{"compound": "non-crystalline InGaZnO4", "system": "Zn atom (with a share of the trapped electrons; neighbours O at 1.94, 1.99 and 1.99 Å; nearest metal In at 2.58 Å; 2.2 Å from the defect) at an O vacancy holding one H (charge -1; as H on metal; the missing O was bonded to 1 In and 3 Zn; nearest metals In at 1.4 Å, Zn at 2.2 Å, Zn at 2.4 Å, Zn at 3.0 Å and In at 3.2 Å)", "method": "r²SCAN", "remark": "a learned potential made the glass; metals trap two of the electrons, and in HSE06 such forms are almost never as stable as charge +1; includes a lasting rearrangement of the glass", "Δns in the atomic sphere relative to the same atom without the defect": 0.06}